Computed values

Within r²SCAN on HSE06 geometries, the complex formed by a manganese dopant on a gallium site and a fluorine dopant on a nitrogen site in wurtzite gallium(III) nitride (P63mc) (charge -1, spin 5/2, about C1 symmetry, nucleus: F with 2 Ga at 1.88 to 2.13 Å and 1 Mn at 2.09 Å, part of the defect, 2.09 Å from the atom with the most spin) (remark: in a test radical the isotropic part was over 25% off the all-electron value) is found to have an isotropic ¹⁹F hyperfine coupling constant of 91.3 MHz and a ¹⁹F dipolar hyperfine coupling T (A∥ = A_iso + 2T) of 9.62 MHz. Within PW6B95-D3(BJ)//ωB97X-D3(BJ), the protolysis of Rh(EtCp)(CO)2 with CH3OH in the gas phase, yielding Rh(CH3O)(CO)2 + EtCpH (EtCpH: 1-ethylcyclopentadiene) (remark: the same calculation in ωB97M-V missed its lab check on activation energies; the saddle lies below the separated products) is found to have a singlet TS enthalpy relative to isolated reactants (T = 298 K) of 105.9 kJ mol⁻¹. the complex between the products HfBrF3 and HF of the gas-phase HfF4 + HBr protolysis (singlet) was studied in ωB97X-D3(BJ), where its H-F bond distance (bond that forms during the reaction) equals 0.95 Å and its H-F Mayer bond order (bond formed by the reaction) equals 0.88. Within PBEsol on HSE06 geometries, the complex formed by oxygen on a lattice site and germanium on a lattice site in cubic diamond (carbon) (charge +1, spin 1/2, about Cs symmetry, nucleus: C with 4 C at 1.53 to 1.55 Å, 2.33 Å from the atom with the most spin) is found to have an A_iso(¹³C) of 25.4 MHz, an anisotropic ¹³C HFC A_aniso (A∥ = A_iso + 2A_aniso) of 3.53 MHz and an atomic spin population (Voronoi partitioning) of 0.029 electrons. Within PBEsol on HSE06 geometries, the complex formed by a carbon vacancy defect and an aluminum dopant on a silicon site in 3C-carborundum (3C polytype, charge 0, spin 1/2, about Cs symmetry, nucleus: C with 4 Si at 1.87 to 1.89 Å, 1.87 Å from the atom with the most spin, mean of 2 alike) (remark: another electronic state than HSE06's) is found to have an A_iso(¹³C) of 0.55 MHz, an anisotropic ¹³C HFC A_aniso (A∥ = A_iso + 2A_aniso) of 0.52 MHz and an atomic spin population (Voronoi partitioning) of 0.006 electrons. Within HSE06, the complex formed by an yttrium dopant on a hafnium site and a tin dopant on a hafnium site in monoclinic hafnium dioxide (P21/c) (charge +1, spin 1, about C1 symmetry, nucleus: O with 2 Hf at 2.11 to 2.20 Å and 1 Y at 2.25 Å, with the most spin) is found to have an isotropic ¹⁷O HFCC of -21.5 MHz, an anisotropic ¹⁷O hyperfine coupling constant b (A∥ = a + 2b) of -58.9 MHz, a ¹⁷O quadrupolar coupling constant C_Q of -14.1 MHz, an EFG asymmetry parameter η of 0.09, an atomic spin population (Voronoi partitioning) of 0.789 electrons and a s contribution to the site's PAW-sphere spin magnetisation of 0.011 electrons. the reaction CCCC(CF2)O* → CCCC(CF)O* + F* on Al/Cu-terminated η2-CuAl(001) (axes b < c < a) was studied in rev-vdW-DF2 (remark: this method missed its lab check; the saddle has no imaginary mode on a rigid slab; the saddle is mainly another motion than the bond's breaking), where its activation barrier relative to the adsorbed reactant equals 0.23 eV. The band of the antisymmetric Si-O stretch of O bonded to two Si (one mode per cell) at the reacting site after the step O-H* + SiMe3(NEt2) → O-SiMe2(NEt2)* + CH4 on (101) surface of α-cristobalite SiO2 with 4.9 Q³ silanols/nm² (1.6 nm² cell) was studied in r²SCAN+rVV10 (remark: not checked against measurements; the product may have lower forms), where its IR intensity per cell from the dynamic dipole normal to the surface equals 300 km/mol.